Relaxed structures from a DFT study of C on Si's site next to Ge on Si's site in Si3N4 (P63/m)

They can include metastable forms and reference structures, such as a clean host or a free molecule. Learned potentials proposed many of the starting structures, and made any amorphous part.

A periodic cell (CGeN96Si70, charge -2), relaxed in DD-r2SCAN (24.8% exact exchange):
168
Lattice="0 -13.1054 0 11.3496 -6.5527 0 -3.7832 6.5527 11.5686" pbc="T T T"
N 4.883 -8.694 0.635
N 8.585 -15.244 0.733
Si 5.357 -14.611 0.732
Si 9.99 -14.245 0.712
N 5.191 -12.891 0.729
N 8.931 -11.158 0.706
N 1.386 -11.123 0.734
Si -0.204 -10.439 0.737
Si 7.362 -10.422 0.717
N 0.015 -8.73 0.737
N 7.589 -8.734 0.695
Si 1.604 -8.055 0.739
Si 9.147 -8.056 0.738
Si 6.247 -7.629 0.719
N 1.396 -6.337 0.722
N 9.014 -6.34 0.726
N 5.155 -4.508 0.676
Si 3.576 -3.871 0.71
N 3.762 -2.158 0.728
N 0.981 -2.142 0.739
Si 2.386 -1.131 0.734
N 6.23 -6.67 2.013
Si 5.994 -5.075 2.114
N 10.333 -17.486 2.175
Si 7.777 -15.747 2.177
N 6.199 -15.039 2.173
N 2.376 -13.286 2.173
N 9.955 -13.301 2.167
Si 5.173 -11.95 2.182
Si 2.23 -11.556 2.183
Si 9.753 -11.585 2.162
N 3.817 -10.916 2.208
N 6.563 -10.924 2.175
Ge 4.166 -9.087 2.241
N 2.423 -8.461 2.195
N 9.918 -8.532 2.209
Si 1.37 -5.39 2.168
Si 8.907 -5.397 2.176
N -0.011 -4.357 2.169
N 2.762 -4.374 2.154
N 7.573 -4.325 2.167
Si 0.166 -2.644 2.184
N 8.578 -15.244 3.624
Si 5.364 -14.618 3.62
Si 9.981 -14.248 3.613
N 5.191 -12.902 3.626
N 1.372 -11.133 3.623
N 8.924 -11.128 3.613
Si -0.212 -10.441 3.618
Si 7.334 -10.419 3.648
N 0.003 -8.73 3.623
Si 1.588 -8.052 3.631
Si 9.039 -8.045 3.649
N 1.387 -6.334 3.62
N 8.992 -6.331 3.622
N 5.159 -4.563 3.567
Si 3.59 -3.894 3.595
N 0.999 -2.151 3.61
N 3.775 -2.177 3.61
Si 2.402 -1.145 3.607
N 4.967 -8.672 3.838
N 7.45 -8.706 3.76
C 6.226 -8.158 4.42
N 6.265 -6.778 4.992
Si 6.005 -5.105 4.963
N 2.774 -4.389 5.043
Si 5.156 -11.967 5.079
Si 2.195 -11.6 5.066
N 6.566 -10.986 5.093
N 3.775 -10.942 5.089
Si 4.007 -9.231 5.138
N 2.415 -8.523 5.074
N -1.394 -6.754 5.062
Si 1.374 -5.392 5.06
Si 8.936 -5.406 5.064
Si -1.584 -5.037 5.056
N -0.003 -4.359 5.058
N 7.573 -4.363 5.055
Si 7.774 -2.666 5.062
Si 0.187 -2.646 5.053
N -1.384 -1.953 5.063
N 6.201 -1.954 5.066
N 2.375 -0.213 5.056
N -1.015 2.175 5.066
Si 6.205 -7.852 6.321
N 5.17 -4.648 6.447
N 8.577 -15.27 6.513
N 5.172 -12.915 6.525
N 1.361 -11.153 6.51
N 8.952 -11.182 6.516
Si 7.382 -10.471 6.528
Si -0.212 -10.444 6.51
N -0.001 -8.735 6.515
Si 1.586 -8.068 6.517
Si 9.163 -8.073 6.53
Si -1.377 -7.703 6.509
N 9.003 -6.352 6.512
N 1.403 -6.349 6.505
Si 3.609 -3.927 6.481
N 1.014 -2.175 6.494
N 3.791 -2.209 6.496
Si 5.368 -1.523 6.513
Si 2.416 -1.171 6.491
N 7.634 -8.794 6.612
N 4.744 -8.749 6.594
N 6.184 -6.824 7.892
Si 5.991 -5.128 7.897
N 2.791 -4.407 7.934
N 7.563 -4.389 7.944
Si 0.223 -2.667 7.948
N 2.385 -0.222 7.925
Si 5.156 -11.964 7.969
N 6.565 -10.971 7.972
N 3.774 -10.939 7.986
Si 3.969 -9.223 8.007
N 2.389 -8.522 7.979
N -1.397 -6.766 7.963
Si 1.389 -5.407 7.952
Si -1.568 -5.05 7.96
N 0.013 -4.376 7.952
Si 7.771 -2.684 7.955
N -1.337 -1.953 7.973
N 6.203 -1.967 7.958
Si -2.409 1.139 7.951
Si 2.195 1.493 7.953
N -1.02 2.174 7.956
Si 7.367 -10.446 9.408
N -0.009 -8.735 9.418
N 4.796 -8.723 9.429
N 7.58 -8.746 9.427
Si 1.572 -8.062 9.417
Si -1.384 -7.705 9.409
Si 6.2 -7.708 9.353
N 1.4 -6.345 9.404
N -2.399 -4.589 9.403
N 5.164 -4.627 9.361
Si 3.596 -3.91 9.381
N 1.035 -2.185 9.38
N 3.796 -2.201 9.377
Si -2.19 -1.517 9.411
Si 5.371 -1.518 9.407
Si 2.423 -1.159 9.377
N -2.37 0.203 9.403
N 5.196 0.197 9.412
N 1.363 1.959 9.387
Si -0.21 2.66 9.399
N -2.776 4.381 9.403
N 6.182 -6.765 10.824
N -1.419 -6.75 10.85
Si 5.982 -5.055 10.822
N 0.01 -4.364 10.85
N 2.789 -4.398 10.833
N 7.563 -4.367 10.843
Si 0.235 -2.653 10.838
N 2.415 -0.194 10.771
Si -2.412 1.153 10.843
Si 2.204 1.509 10.839
N -1.027 2.181 10.84
Si 5.165 -11.955 10.856
N 3.793 -10.915 10.854
N 6.567 -10.94 10.855
Si 3.995 -9.208 10.869
N 2.414 -8.501 10.857
Si 1.386 -5.396 10.851
Si -1.574 -5.028 10.855
Si 7.768 -2.661 10.853
N -1.35 -1.954 10.857
N 6.2 -1.962 10.854

A periodic cell (CGeN96Si70, charge -1, net moment 1 μB), relaxed in r2SCAN:
168
Lattice="0 -13.173 0 11.4081 -6.5865 0 -3.8027 6.5865 11.6245" pbc="T T T"
N 4.907 -8.741 0.623
N 8.628 -15.327 0.74
Si 5.386 -14.693 0.731
Si 10.035 -14.318 0.74
N 5.222 -12.964 0.729
N 1.389 -11.184 0.735
N 8.972 -11.209 0.721
Si -0.206 -10.492 0.74
Si 7.394 -10.474 0.72
N 0.011 -8.772 0.743
N 7.626 -8.777 0.706
Si 1.609 -8.094 0.737
Si 9.195 -8.097 0.734
Si 6.275 -7.67 0.709
N 1.401 -6.369 0.722
N 9.057 -6.372 0.726
N 5.181 -4.536 0.681
Si 3.593 -3.894 0.712
N 0.991 -2.154 0.738
N 3.783 -2.173 0.726
Si 2.403 -1.14 0.732
N 6.256 -6.715 2.025
Si 6.023 -5.106 2.121
N 10.386 -17.577 2.185
Si 7.815 -15.835 2.189
N 6.23 -15.127 2.183
N 2.39 -13.363 2.181
N 9.992 -13.368 2.195
Si 5.199 -12.024 2.189
Si 2.232 -11.628 2.189
Si 9.8 -11.64 2.182
N 3.831 -10.99 2.216
N 6.586 -10.977 2.184
Ge 4.171 -9.163 2.224
N 9.978 -8.573 2.21
N 2.433 -8.506 2.202
Si 1.375 -5.419 2.176
Si 8.956 -5.423 2.18
N -0.014 -4.381 2.181
N 2.778 -4.402 2.164
N 7.608 -4.355 2.177
Si 0.175 -2.66 2.189
N 8.623 -15.347 3.648
Si 5.394 -14.702 3.637
Si 10.024 -14.326 3.643
N 5.223 -12.976 3.644
N 1.38 -11.19 3.638
N 8.959 -11.166 3.635
Si -0.212 -10.494 3.634
N 0.005 -8.775 3.649
Si 1.598 -8.09 3.646
Si 9.111 -8.081 3.649
N 1.391 -6.367 3.635
N 9.031 -6.366 3.635
N 5.176 -4.648 3.6
Si 3.608 -3.931 3.616
N 1.003 -2.159 3.628
N 3.8 -2.204 3.626
Si 2.421 -1.157 3.622
Si 7.358 -10.476 3.659
N 5.044 -8.736 3.837
N 7.484 -8.734 3.76
C 6.265 -8.028 4.076
Si 6.021 -5.193 5.002
Si 5.18 -12.032 5.098
Si 2.215 -11.654 5.084
N 3.807 -10.976 5.102
N 6.588 -11.028 5.113
N 2.46 -8.544 5.092
N 6.247 -6.948 5.055
N -1.417 -6.784 5.09
Si 1.373 -5.421 5.083
Si 8.992 -5.439 5.085
Si -1.602 -5.057 5.084
N -0.011 -4.381 5.081
N 2.784 -4.419 5.07
N 7.592 -4.431 5.08
Si 0.186 -2.661 5.072
Si 7.806 -2.71 5.087
N -1.407 -1.973 5.079
N 6.231 -1.984 5.09
N 2.406 -0.209 5.075
N -1.02 2.181 5.09
Si 4.051 -9.261 5.156
N 8.626 -15.366 6.537
N 1.376 -11.204 6.534
N 8.985 -11.216 6.547
Si -0.207 -10.496 6.537
N 0.007 -8.778 6.538
Si 1.603 -8.103 6.542
Si 9.196 -8.116 6.548
Si -1.385 -7.745 6.538
N 1.407 -6.379 6.535
N 9.026 -6.39 6.543
N 5.186 -4.717 6.488
Si 3.619 -3.955 6.514
N 1.01 -2.175 6.518
N 3.812 -2.228 6.527
Si 5.396 -1.535 6.54
Si 2.43 -1.176 6.518
N 5.204 -12.983 6.55
Si 7.401 -10.522 6.557
N 4.83 -8.786 6.613
N 7.621 -8.816 6.59
Si 6.24 -7.788 6.57
Si 5.184 -12.03 8.003
N 3.801 -10.99 8.009
N 6.592 -11.017 8.008
Si 4.008 -9.274 8.038
N 2.428 -8.555 8.004
N -1.413 -6.799 7.994
N 6.222 -6.811 8.008
Si 1.389 -5.434 7.989
Si -1.584 -5.073 7.996
Si 6.021 -5.094 7.969
N 0.006 -4.396 7.985
N 2.8 -4.428 7.976
N 7.608 -4.4 7.987
Si 0.214 -2.678 7.976
Si 7.818 -2.685 7.993
N -1.369 -1.974 7.997
N 6.232 -1.984 7.993
N 2.401 -0.218 7.956
Si -2.416 1.15 7.99
Si 2.21 1.505 7.985
N -1.018 2.179 7.988
N -0.001 -8.779 9.448
N 1.407 -6.378 9.446
N -2.417 -4.613 9.447
N 5.184 -4.629 9.426
Si 3.601 -3.92 9.432
N 1.027 -2.186 9.412
N 3.808 -2.205 9.423
Si 5.395 -1.526 9.449
Si 2.427 -1.159 9.415
N -2.386 0.205 9.445
N 1.375 1.974 9.426
Si -0.206 2.676 9.44
N -2.785 4.409 9.447
Si 7.403 -10.502 9.455
N 4.825 -8.761 9.474
N 7.614 -8.787 9.464
Si 1.59 -8.103 9.454
Si -1.385 -7.742 9.45
Si 6.234 -7.747 9.464
Si -2.202 -1.521 9.453
N 5.226 0.199 9.453
N 2.423 -0.191 10.82
Si 5.192 -12.016 10.905
N 3.813 -10.971 10.901
N 6.597 -10.992 10.907
Si 4.014 -9.257 10.923
N 2.429 -8.547 10.904
N -1.421 -6.785 10.899
N 6.208 -6.789 10.907
Si 1.39 -5.427 10.901
Si -1.584 -5.057 10.904
Si 6.012 -5.066 10.893
N 0.008 -4.388 10.898
N 2.797 -4.418 10.888
N 7.603 -4.387 10.895
Si 0.23 -2.669 10.877
Si 7.81 -2.671 10.901
N -1.362 -1.965 10.903
N 6.231 -1.972 10.901
Si -2.423 1.162 10.894
Si 2.215 1.52 10.887
N -1.029 2.19 10.887
